DFT results

alpha-cristobalite SiO₂ (101) surface carrying 4.9 × 10¹⁴ single silanols/cm², band of the twist of CH2 bonded to C and Si (mixed with the rock of CH3 bonded to C; the lower in wavenumber of 2 such; one mode per cell) at the reacting site after the step O-H* + Si(nPr)Cl3 → O-Si(nPr)Cl2* + HCl, supercell cross-section 1.6 nm² | GGA-PBEsol (remark: not checked against measurements; the product may have lower forms; rough, from few k-points) | infrared intensity (per cell, summed over both in-plane directions): 11 km/mol